At the vdW-DF-cx level, W10O29 (P2/m) shows a formation energy from the elements of -2.21 eV/atom. Experiment gives W10O29 (P2/m) a formation enthalpy of -2.15 eV/atom (monoclinic).

At the LDA level, rock-salt VN (Fm-3m) shows a formation energy from the elements of -1.38 eV/atom. In experiments on it, the formation enthalpy is -217.2 kJ/mol (298 K).